Simulation summary

Calculations on calcium cobalt ruthenium germanide (Ca2CoRu3Ge4) [P-4m2] with r2SCAN yield an energy of formation of -0.5 eV/atom. With r2SCAN+rVV10, we obtain for Cm2TeI2 [R-3m] an energy of formation of -1.4 eV/atom. Calculations on C14H15AlBCl4NO2 [P-1] with r2SCAN+rVV10 yield an energy of formation of -0.4 eV/atom. With r2SCAN, we obtain for niobium vanadium tin carbide (NbVSnC) [P-3m1] an energy of formation of -0.4 eV/atom. Calculations on strontium copper scandium selenide (SrCuScSe3) [Pnma] with r2SCAN yield an energy of formation of -1.7 eV/atom. Calculations on AlNb4Te4Se4 [F-43m] with r2SCAN+rVV10 yield an energy of formation of -0.8 eV/atom. With r2SCAN, we obtain for the Ca-Y-Rh-Pt compound CaYRhPt [F-43m] an energy of formation of -0.9 eV/atom. Calculations on strontium lanthanum chromium oxide (SrLa2Cr2O7) [I4/mmm] with r2SCAN+U yield an energy of formation of -3.2 eV/atom. With r2SCAN, we obtain for potassium indium germanide (KInGe) [P4/nmm] an energy of formation of -0.2 eV/atom. Calculations on yttrium indium bromide (YIn3Br6) [P2_1/c] with r2SCAN+rVV10 yield an energy of formation of -1.3 eV/atom. Calculations on the Sr-Pd-Ag compound Sr4PdAg [C2/c] with r2SCAN yield an energy of formation of -0.3 eV/atom. With r2SCAN, we obtain for SrMg2Cu2 [C2/m] an energy of formation of -0.1 eV/atom. With r2SCAN, we obtain for cerium iron phosphide (Ce2Fe12P7) [P-6] an energy of formation of -0.5 eV/atom. Calculations on the Sr-Mg-Au compound Sr2MgAu2 [Immm] with r2SCAN yield an energy of formation of -0.7 eV/atom. With r2SCAN, we obtain for BiScRuO6 [P-31c] an energy of formation of -1.8 eV/atom. With r2SCAN+rVV10, we obtain for C5H8CuO5 [P2_1/c] an energy of formation of -0.7 eV/atom. Calculations on the Mg-Ni-In compound Mg8NiIn5 [I-4] with r2SCAN yield an energy of formation of -0.1 eV/atom. Calculations on calcium nickel iron oxide (Ca2NiFeO6) [C2/m] with r2SCAN+U yield an energy of formation of -2.0 eV/atom. With r2SCAN+rVV10, we obtain for TlHfPS5 [P-1] an energy of formation of -0.9 eV/atom. With r2SCAN, we obtain for strontium bismuth gallium oxide (Sr6Bi2Ga12O27) [R3] an energy of formation of -2.3 eV/atom. Calculations on zinc nickel plutonium oxide (ZnNiPuO6) [C2/c] with r2SCAN+U yield an energy of formation of -1.7 eV/atom. With r2SCAN, we obtain for the Sc-Pt-Zn compound Sc3Pt3Zn [Cmcm] an energy of formation of -1.1 eV/atom. With r2SCAN+rVV10, we obtain for rubidium manganese plutonium sulfide (Rb4MnPu3S8) [R-3m] an energy of formation of -1.7 eV/atom. Calculations on Sc6ON2 [C2/m] with r2SCAN yield an energy of formation of -1.6 eV/atom. With r2SCAN+U+rVV10, we obtain for Mo(SO4)2 [P-1] an energy of formation of -1.5 eV/atom. With r2SCAN, we obtain for the Hf-Au-Al compound Hf2AuAl2 [P4/mbm] an energy of formation of -0.6 eV/atom. Calculations on cesium thallium plutonium iodide (CsTl2PuI6) [R3] with r2SCAN+U yield an energy of formation of -1.2 eV/atom. Calculations on Rb3(O2)F2 [Immm] with r2SCAN yield an energy of formation of -2.0 eV/atom. Calculations on the Ba-Mg-Au-Sn compound BaMgAuSn2 [I-4m2] with r2SCAN yield an energy of formation of -0.6 eV/atom. With r2SCAN+rVV10, we obtain for La3Sb2P [Fddd] an energy of formation of -1.6 eV/atom. With r2SCAN, we obtain for UNi4P2 [P42/mnm] an energy of formation of -0.7 eV/atom. With r2SCAN+rVV10, we obtain for C32H26CrN6S8 [P-1] an energy of formation of 0.0 eV/atom.